First-principles data

Compound	System	Method	⁶⁷Zn quadrupolar coupling constant CQ [MHz]	Local spin population from Voronoi analysis [electrons]
ZnO	Cr_{Zn} defect, charge +2, spin 1, about C3v symmetry, nucleus: Zn with 4 O at 1.93 to 2.13 Å, 3.27 Å from the atom with the most spin, mean of 3 alike	PBEsol on HSE06 geometries	26.9	0.005